* MnCoPd2Ni8 (P-1): r2SCAN magnetic moment per atom 1.02 μB per atom
* C6H18Cr2N12 (R-3), +0.8% uniaxial strain along [1-100]: r²SCAN+rVV10 magnetic moment per atom 0.16 μB per atom